Calculated properties

rhombohedral BAs (space group R3m, No. 160), beryllium on the boron site (Be(B)) by a hydrogen-like model (on r2SCAN's band mass) => acceptor level position above Ev 0.06 eV, distance of the deepest charge transition level from the closer band edge 0.06 eV
chalcopyrite LiAlTe₂, zinc on the aluminum site (Zn(Al)) by r2SCAN+rVV10, against HSE06's band edges => acceptor level position above Ev 0.65 eV, distance of the deepest charge transition level from the closer band edge 0.65 eV
rhombohedral RbLaSe₂ (space group R3̄m, No. 166), arsenic on the selenium site (As(Se)) by r2SCAN+rVV10, against HSE06's band edges => acceptor level position above Ev 1.48 eV, distance of the deepest charge transition level from the closer band edge 1.48 eV
rocksalt CaS, sodium on the calcium site (Na(Ca)) by r2SCAN, against HSE06's band edges => acceptor level position above Ev 0.39 eV, distance of the deepest charge transition level from the closer band edge 0.39 eV
tetragonal ZnBeS₂ (space group I4̄2d, No. 122), lithium on the zinc site (Li(Zn)) by r2SCAN, against HSE06's band edges => acceptor level position above Ev 0.46 eV, distance of the deepest charge transition level from the closer band edge 0.46 eV
KLuS2 (space group R-3m), P on S's site by r2SCAN+rVV10, against HSE06's band edges => acceptor level position above Ev 1.36 eV, distance of the deepest charge transition level from the closer band edge 1.36 eV
NaLuS2 (space group R-3m), P on S's site by r2SCAN, against HSE06's band edges => acceptor level position above Ev 1.32 eV, distance of the deepest charge transition level from the closer band edge 1.32 eV
PbSb2O6-type SrSb₂O₆ (space group P3̄1m, No. 162), interstitial hydrogen atom (Hᵢ) by r2SCAN, against HSE06's band edges => acceptor level position above Ev 4.83 eV